Simulation summary

Within r2SCAN meta-GGA, Ge11Si in P-4m2 is found to have a lattice constant a of 4.001 Å and a unit-cell edge length c of 16.91 Å.
Sn_{Al} in Al1 Cu1 Ni1 Zn1 in P4mm (1 in 8) was studied in r2SCAN meta-GGA, where its lattice constant a equals 2.928 Å, its unit-cell edge length c equals 5.786 Å, its mean distance between the dopant and its 14 nearest neighbours equals 2.747 Å and its volume change per atom equals 2.064 %.
Bi_{Cd} in wurtzite-stannite CCdTS (1 in 4) was studied in r2SCAN meta-GGA, where its lattice constant a equals 7.926 Å, its lattice constant b equals 6.661 Å, its unit-cell edge length c equals 6.541 Å, its mean distance between the dopant and its 4 nearest neighbours equals 2.716 Å and its volume change per atom equals 1.792 %.
Ag2 P4 Sr3 Zn2 in P3̄m1 was studied in r2SCAN meta-GGA, where its lattice constant a equals 4.291 Å and its unit-cell edge length c equals 15.37 Å.
Hf_{Ta} (site 3 of 3) in C5 Ta3 Ti1 V1 in R3m (1 in 12) was studied in r2SCAN meta-GGA, where its lattice constant a equals 3.115 Å, its unit-cell edge length c equals 37.78 Å, its mean distance between the dopant and its 6 nearest neighbours equals 2.252 Å and its volume change per atom equals 0.621 %.
Within r2SCAN meta-GGA, Pb7 S5 Se2 in P1̄ is found to have a lattice constant a of 4.267 Å, a lattice constant b of 9.544 Å and a unit-cell edge length c of 10.45 Å.
Ga substituting for Cd (site 1 of 2) in Mg2Cd2ZnS5 in Cm (16.7% Ga) was studied in r2SCAN meta-GGA, where its lattice constant a equals 13.31 Å, its lattice constant b equals 4.009 Å, its unit-cell edge length c equals 9.882 Å, its mean distance between the dopant and its 4 nearest neighbours equals 2.447 Å and its volume change per atom equals -0.196 %.
Within r2SCAN meta-GGA, Fe_{Al} (site 2 of 2) in Al4 C1 N3 V8 in P3̄m1 (8.33% Fe) (remark: doubtful) is found to have a lattice constant a of 2.852 Å, a unit-cell edge length c of 26.27 Å, a mean distance between the dopant and its 12 nearest neighbours of 2.776 Å and a volume change per atom of 0.000 %.
Mg3 Pt1 Si2 Y3 in P6̄2m was studied in r2SCAN meta-GGA, where its lattice constant a equals 7.232 Å, its unit-cell edge length c equals 4.245 Å, its ρ equals 5.103 g/cm³, its avg. NN distance r_NN equals 2.844 Å and its minimum atomic pair distance r_min equals 2.744 Å.
Within DFT (PBEsol), Na_{Ba} in rhombohedral barium bismuth oxide in R3̄ (1 in 6) is found to have a lattice constant a of 6.098 Å, a unit-cell edge length c of 14.85 Å, a mean distance between the dopant and its 3 nearest neighbours of 2.492 Å and a volume change per atom of -2.674 %.
Within r2SCAN meta-GGA, Cs4AsI in R-3m is found to have a lattice constant a of 6.381 Å and a unit-cell edge length c of 30.11 Å.
Within r2SCAN meta-GGA, Zr substituting for Bi in tetragonal scheelite BiVO4 in I41/a (1 in 4) is found to have a lattice constant a of 5.069 Å, a unit-cell edge length c of 11.34 Å, a mean distance between the dopant and its 8 nearest neighbours of 2.251 Å and a volume change per atom of -4.426 %.